DFT results

Formula & System & Method & Remark & Result \\
\hline
a-HfO2 with 6.7 surface OH sites per nm² & band of the antisymmetric Hf-O stretch of O bonded to two Hf (one mode per cell) at the reacting site after the step O-HfCl3* + H2O → O-HfCl2(OH)* + HCl (earlier: HfCl4 binds at O-H and loses Cl as HCl), 1.2 nm² cell & PBEsol & such values missed their lab check in r2SCAN+rVV10; one small patch, and a learned potential made the glass; the product may have lower forms & harmonic wavenumber 785 cm⁻¹ \\
reaction Ru(Me-amd)2(CO)2* → Ru(Me-amd)(CO)2* + Me-amd* on Ru(0001) precovered with 7.5 O per nm² & 1.59 nm² cell, Me-amd: N,N'-dimethylacetamidinate & r2SCAN+rVV10//rev-vdW-DF2 & the same calculation in rev-vdW-DF2 missed its lab check on clean surfaces' barriers; the barrier may be far too high, as the path may not begin at the reactant's lowest pose & reaction barrier measured from the adsorbed reactant 1.86 eV; transition-state energy relative to the gas-phase reactant -2.44 eV \\